Simulation summary

With GGA-PBE, we obtain for MgNb2O6 (space group P21/c) (remark: doubtful: it includes the strain energy of another functional's geometry) a relative energy vs. Pbcn ordering of 39.07 meV/atom.